Calculated properties

Crystal & Symmetry & Case & Theory & Result \\
\hline
WSSe & - & sheet, +1% uniaxial strain along a shortest lattice vector & Stillinger-Weber (force field) & E(ε) − E(0) 1.122 meV atom⁻¹; 2D uniaxial stress σ (positive in tension) 1.199 N/m \\
tetragonal F$_2$HfN$_2$Zr & P$\bar{4}$m2, #115 & +1% uniaxial strain along [110] & PBE & E(ε) − E(0) 1.052 meV atom⁻¹; uniaxial stress (tension positive) 3.970 GPa \\
ordered GaSe$_{0.5}$S$_{0.5}$ & - & 2D form, +4% biaxial strain in its plane & PBE+D3 & E(ε) − E(0) 25.56 meV atom⁻¹; average in-plane stress σ$_{2D}$ (+ tensile, − compressive) 3.063 N/m \\
tetragonal AlGeO$_8$SiTa & I$\bar{4}$m2, #119 & +0.5% biaxial strain in the (001) plane & PET-OMat-S (machine-learned potential) & E(ε) − E(0) 0.653 meV atom⁻¹; avg. in-plane stress (+ = tension) 1.991 GPa \\